{"formula": "BaHgS2", "sg": "Pmc2_1", "xc": "r²SCAN+rVV10", "net magnetic moment [μB per atom]": 0.00}
{"formula": "Hg4Zr8N7", "sg": "P-3m1", "xc": "r²SCAN", "volume [Å³ per atom]": 14.8}